First-principles data

According to optB88-vdW//rev-vdW-DF2, CH3CH2OH adsorbed on the Ru(0001) surface at an ethylbenzene precoverage of 1.3 nm⁻² (1.59 nm² cell, PhEt: ethylbenzene) (remark: the same calculation in rev-vdW-DF2 missed its lab check on clean surfaces; the clean surface's cell may differ in width) has an E_ads − E_ads(clean surface), positive if weaker of 0.09 eV.
According to RPBE//rev-vdW-DF2, CH2OH adsorbed on the Mo(110) surface at an ethylbenzene precoverage of 1.7 nm⁻² (1.75 nm² cell, PhEt: ethylbenzene) (remark: the same calculation in rev-vdW-DF2 missed its lab check on clean surfaces; the search may have missed a lower arrangement of the layer; the clean surface's cell may differ in width) has an E_ads − E_ads(clean surface), positive if weaker of 0.32 eV.